Relaxed structures from a DFT study of the gas-phase ligand exchange Mo(CH2CHCH2)4 + Zn(C2H5)2 → Mo(CH2CHCH2)3(C2H5) + Zn(CH2CHCH2)(C2H5)

They can include metastable forms and fragments. Learned potentials proposed many of the starting structures.

A free molecule (11 C, 20 H and 1 Mo atoms, singlet), relaxed in ωB97X-D3(BJ):
32
pbc="F F F"
Mo -0.03 0.057 -0.004
C 1.125 -1.755 0.102
H 2.21 -1.671 -0.027
H 0.74 -2.603 -0.477
C 0.681 -1.764 1.538
H 1.493 -1.665 2.273
H 0.034 -2.608 1.812
H 0.033 -0.85 1.791
C -0.842 1.567 -1.491
H -1.625 1.149 -2.125
H -1.094 2.553 -1.082
C 0.53 1.35 -1.781
H 1.254 2.128 -1.528
C 1.044 0.08 -2.078
H 0.499 -0.632 -2.696
H 2.13 -0.037 -2.086
C -2.219 -0.076 0.637
H -2.457 -0.127 1.704
H -2.765 0.696 0.091
C -1.859 -1.288 -0.005
H -1.699 -2.176 0.613
C -1.414 -1.309 -1.33
H -1.869 -0.67 -2.085
H -0.994 -2.243 -1.712
C 1.901 0.879 0.845
H 2.732 1.053 0.155
H 2.172 0.292 1.728
C 0.913 1.888 0.963
H 0.939 2.772 0.323
C -0.261 1.625 1.685
H -0.219 1.042 2.61
H -1.084 2.342 1.635

The reactants' complex (16 C, 30 H, 1 Mo and 1 Zn atoms, singlet), relaxed in ωB97X-D3(BJ):
48
pbc="F F F"
Mo 0.109 1.436 0.798
C 0.311 2.916 -0.947
H 0.609 3.899 -0.58
H 0.881 2.585 -1.822
C -1.039 2.494 -0.884
H -1.417 1.816 -1.652
C -1.833 2.644 0.26
H -1.783 3.536 0.883
H -2.797 2.128 0.27
C 0.674 -0.211 2.301
H 1.704 -0.215 2.675
H 0.34 -1.186 1.942
C -0.219 0.68 2.94
H 0.166 1.355 3.707
C -1.498 0.969 2.443
H -2.132 0.202 2.001
H -2.037 1.8 2.906
C 2.34 2.14 0.991
H 3.112 1.397 1.209
H 2.519 2.741 0.102
C 1.596 2.623 2.076
H 1.802 2.169 3.047
C 0.431 3.412 1.919
H 0.412 4.252 1.224
H -0.167 3.577 2.822
C 1.435 -0.004 -0.5
H 2.167 0.427 -1.188
H 1.836 -0.728 0.207
C 0.103 -0.047 -0.936
H -0.106 0.401 -1.909
C -0.985 -0.377 -0.086
H -0.932 -1.216 0.607
H -1.987 -0.207 -0.496
Zn -0.013 -2.784 -1.599
C 0.484 -3.678 0.079
H 1.27 -3.084 0.58
H -0.384 -3.647 0.764
C 0.961 -5.13 -0.081
H 0.188 -5.767 -0.545
H 1.855 -5.199 -0.724
H 1.224 -5.599 0.884
C -0.483 -2.205 -3.416
H -0.408 -3.081 -4.086
H 0.296 -1.504 -3.77
C -1.869 -1.562 -3.575
H -2.079 -1.259 -4.616
H -2.678 -2.25 -3.273
H -1.98 -0.658 -2.953
